Calculated properties

Task: estimate the optB88-vdW result for substitutional hafnium on the scandium site in tetragonal magnesium yttrium scandium carbide MgY2ScC (P4/mmm, No. 123) (sublattice concentration 1/6).
Answer: density of electronic states g(E) within roughly 0.4 eV on either side of the Fermi level 0.835 states/eV per atom

Task: estimate the r2SCAN+D3(BJ) result for triclinic NbMoS3Se (P1, No. 1).
Answer: density of electronic states g(E) within roughly 0.4 eV on either side of the Fermi level 0.527 states/eV per atom

Q: What does DFT (r2SCAN) give for a neutral O interstitial in V8Ni (I4/mmm) (27-atom cell)?
A: The density of electronic states g(E) within roughly 0.4 eV on either side of the Fermi level is 0.987 states/eV per atom.

Task: estimate the hybrid DFT (HSE06) result for WMo8Pt3 (P2/m).
Answer: density of electronic states g(E) within roughly 0.4 eV on either side of the Fermi level 0.657 states/eV per atom